formula & symmetry & system & method & remark & result \\
\hline
AlZr$_{5}$Sb$_{3}$ & P6$_{3}$/mcm & substitutional Hg impurity at the Al site, 1/4 substitution & LDA & - & average DOS within approximately ±0.4 eV of the Fermi level 0.505 states/eV per atom \\
Nb$_{3}$TiC$_{2}$N$_{2}$ & R3m & - & HSE12s & - & average DOS within approximately ±0.4 eV of the Fermi level 0.247 states/eV per atom \\
Al$_{6}$Ni$_{4}$CoRh & Pmm2 & substitutional Zn impurity at the Ni site (site 4 of 4), 1/8 substitution & BEEF-vdW & - & average DOS within approximately ±0.4 eV of the Fermi level 0.437 states/eV per atom; DOS spin polarization near E$_{F}$ -3.32 %; net spin magnetisation per cell 1.339 μ_B; largest local spin magnetic moment μ$_{spin}$ 0.581 μ_B \\
AuCo$_{2}$Te$_{4}$ & I4$_{1}$/amd & substitutional Ni impurity at the Co site, 1/8 substitution & GGA-PBEsol & - & average DOS within approximately ±0.4 eV of the Fermi level 0.450 states/eV per atom \\
Fe5Rh & P-3m1 & neutral Rh vacancy, 36-atom cell & r²SCAN & - & average DOS within approximately ±0.4 eV of the Fermi level 0.625 states/eV per atom; DOS spin polarization near E$_{F}$ -51.65 %; largest local spin magnetic moment μ$_{spin}$ 2.921 μ_B \\
CaZn2GaSi & I-4m2 & - & HSE06 & - & average DOS within approximately ±0.4 eV of the Fermi level 0.195 states/eV per atom \\
Sn$_{2}$Ga$_{3}$IrScY$_{2}$ & Amm2 & - & r²SCAN & - & average DOS within approximately ±0.4 eV of the Fermi level 0.332 states/eV per atom; Hill shear modulus 51.74 GPa; modulus of elasticity (Hill average) 129.0 GPa; isotropic Poisson ratio (VRH) 0.246; longitudinal sound velocity v$_{l}$ (polycrystalline) 4.510 km/s; speed of sound (shear waves, polycrystal) 2.617 km/s \\
WTa$_{2}$Hf$_{2}$C$_{5}$ & R$\bar{3}$m & substitutional Mo impurity at the W site, 1/4 substitution & optB88-vdW & - & average DOS within approximately ±0.4 eV of the Fermi level 0.290 states/eV per atom \\
Cu$_{4}$Ca$_{2}$Si$_{3}$P & P4mm & - & HSE12s & - & average DOS within approximately ±0.4 eV of the Fermi level 0.202 states/eV per atom \\
Sc$_{2}$AsSe & P4/mmm & neutral missing As atom, supercell of 32 atoms & HSE06 & - & average DOS within approximately ±0.4 eV of the Fermi level 0.359 states/eV per atom \\
Pt$_{2}$SnNbS$_{8}$ & C2/m & neutral Pt-on-S antisite (site 2 of 4), supercell of 24 atoms & r²SCAN & doubtful: the average over energy may be far from the value at the Fermi level itself, and can even change the other way & average DOS within approximately ±0.4 eV of the Fermi level 0.205 states/eV per atom \\
Al$_{2}$AgCo$_{2}$ & I4/mmm & - & GGA-PBEsol & - & average DOS within approximately ±0.4 eV of the Fermi level 0.734 states/eV per atom; DOS spin polarization near E$_{F}$ -48.26 %; largest local spin magnetic moment μ$_{spin}$ 1.166 μ_B \\